* Pca2_1 Hf0.5Zr0.5O2 (011) slab in vacuum (8 cation layers), polar axis: c, ordering: alternate Hf and Zr planes, adsorbate loading per face: 3 HCl per 37 Å²: r2SCAN on r2SCAN+rVV10 geometries (remark: not checked against measurements; includes the effect of the field from its faces' net charge; the bare film is only metastable; it may have no barrier to the lower form; only metastable) binding energy per adsorbed HCl relative to the pristine film (negative for favorable binding) -1.432 eV
* unsupported (111) nanosheet comprising 5 cationic layers of orthorhombic Pbcn-HfO2, hkl in the 4.9 × 5.7 × 5.2 Å cell setting, NH-for-O substitution at 2 per 48 Å² on each face: one-shot HSE06 on r2SCAN+rVV10 orbitals and geometries (remark: not checked against measurements; the bare film is only metastable; it may have no barrier to the lower form; only metastable) E(products) − E(reactants) per O replaced by NH when the bare slab reacts with NH3 and liberates H2O 1.091 eV
* Pca2_1 ZrO2 (101) slab in vacuum (4 cation layers), polar direction c, 37 Å² surface cell with 1 F⁻ attached to the positive face and 1 O exchanged for F on the negative face: r2SCAN+rVV10 (remark: not checked against measurements; the bare film is only metastable) reaction energy ΔEr of the bare film with HF, releasing H2O, per pair of charges placed on the faces (negative if exothermic) -3.484 eV, change in ionization potential relative to the bare film (from the bulk VBM, averaged over both surfaces) 1.17 eV
* (0001)-cut slab of B4 (wurtzite, P63mc) ZnO with 6 cationic layers and vacuum on both sides, 2×2 lateral cell, O²⁻-rich positive face and O²⁻-deficient negative face, 1 ions each per 36 Å² cell: r2SCAN+rVV10 (remark: not checked against measurements; unsure, as the film's gap is nearly or fully closed in r2SCAN+rVV10; the bare film is only metastable) energy change relative to the bare film per pair of surface charges added (negative = favorable) -0.958 eV